According to r²SCAN+rVV10, Y5Te6 [C2/m] has an unscreened plasma frequency of 3.72 eV, a root-mean-square Fermi velocity of 6.11 ×10⁵ m/s, a ρ_0λ product of 22.7 ×10⁻¹⁶ Ω m², a smallest intraband plasma frequency of 3.44 eV, a max. plasma freq. of 4.03 eV and a resistivity–mean free path product along the best axis of 19.8 ×10⁻¹⁶ Ω m².
According to r²SCAN, hexagonal Rh2Mg3Ba [P6/mmm, #191] has an unscreened plasma frequency of 3.52 eV, a root-mean-square Fermi velocity of 5.15 ×10⁵ m/s, a ρ_0λ product of 22.2 ×10⁻¹⁶ Ω m², a smallest intraband plasma frequency of 2.53 eV, a max. plasma freq. of 4.93 eV and a resistivity–mean free path product along the best axis of 12.5 ×10⁻¹⁶ Ω m².
At the r²SCAN level, tetragonal Zn4Cu2La [I4/mmm, #139] shows an unscreened plasma frequency of 4.81 eV, a root-mean-square Fermi velocity of 6.72 ×10⁵ m/s, a ρ_0λ product of 15.2 ×10⁻¹⁶ Ω m², a smallest intraband plasma frequency of 4.47 eV, a max. plasma freq. of 5.43 eV and a resistivity–mean free path product along the best axis of 13.0 ×10⁻¹⁶ Ω m².
According to r²SCAN, V2WMo [F-43m] has an unscreened plasma frequency of 7.25 eV, a root-mean-square Fermi velocity of 5.53 ×10⁵ m/s and a ρ_0λ product of 6.04 ×10⁻¹⁶ Ω m².
At the r²SCAN level, PuPt5 [F-43m] shows an unscreened plasma frequency of 3.13 eV, a root-mean-square Fermi velocity of 2.83 ×10⁵ m/s and a ρ_0λ product of 16.4 ×10⁻¹⁶ Ω m².
According to r²SCAN, tetragonal ordered CoGa0.8Al0.2 [P4/mmm, #123] has an unscreened plasma frequency of 4.31 eV, a root-mean-square Fermi velocity of 5.18 ×10⁵ m/s, a ρ_0λ product of 14.4 ×10⁻¹⁶ Ω m², a smallest intraband plasma frequency of 3.07 eV, a max. plasma freq. of 4.81 eV and a resistivity–mean free path product along the best axis of 11.3 ×10⁻¹⁶ Ω m².
According to r²SCAN+rVV10, Rb3CaCe3Se8 [R-3m] has an unscreened plasma frequency of 0.10 eV, a root-mean-square Fermi velocity of 0.10 ×10⁵ m/s, a ρ_0λ product of 512 ×10⁻¹⁶ Ω m², a smallest intraband plasma frequency of 0.01 eV, a max. plasma freq. of 0.13 eV and a resistivity–mean free path product along the best axis of 344 ×10⁻¹⁶ Ω m².
At the r²SCAN level, tetragonal SnGa3Cu4Y2 [P-4m2, #115] shows an unscreened plasma frequency of 5.49 eV, a root-mean-square Fermi velocity of 7.09 ×10⁵ m/s, a ρ_0λ product of 12.1 ×10⁻¹⁶ Ω m², a smallest intraband plasma frequency of 4.71 eV, a max. plasma freq. of 5.84 eV and a resistivity–mean free path product along the best axis of 10.7 ×10⁻¹⁶ Ω m².
At the r²SCAN level, Y3Mg2Cu3 [P63/mcm] shows an unscreened plasma frequency of 2.60 eV, a root-mean-square Fermi velocity of 2.85 ×10⁵ m/s, a ρ_0λ product of 22.4 ×10⁻¹⁶ Ω m², a smallest intraband plasma frequency of 2.44 eV, a max. plasma freq. of 2.89 eV and a resistivity–mean free path product along the best axis of 17.8 ×10⁻¹⁶ Ω m².
According to r²SCAN, hexagonal SnAlNb4C2 [P-6m2, #187] has an unscreened plasma frequency of 4.67 eV, a root-mean-square Fermi velocity of 5.21 ×10⁵ m/s, a ρ_0λ product of 13.3 ×10⁻¹⁶ Ω m², a smallest intraband plasma frequency of 1.99 eV, a max. plasma freq. of 5.54 eV and a resistivity–mean free path product along the best axis of 9.68 ×10⁻¹⁶ Ω m².
At the r²SCAN level, orthorhombic Cu3RhHf4 [Pmmm, #47] shows an unscreened plasma frequency of 3.49 eV, a root-mean-square Fermi velocity of 3.02 ×10⁵ m/s, a ρ_0λ product of 13.4 ×10⁻¹⁶ Ω m², a smallest intraband plasma frequency of 2.27 eV, a max. plasma freq. of 4.30 eV and a resistivity–mean free path product along the best axis of 8.88 ×10⁻¹⁶ Ω m².
According to r²SCAN, hexagonal Zn3PdLa [P6_3/mmc, #194] has an unscreened plasma frequency of 3.42 eV, a root-mean-square Fermi velocity of 4.17 ×10⁵ m/s, a ρ_0λ product of 18.8 ×10⁻¹⁶ Ω m², a smallest intraband plasma frequency of 3.41 eV, a max. plasma freq. of 3.42 eV and a resistivity–mean free path product along the best axis of 18.6 ×10⁻¹⁶ Ω m².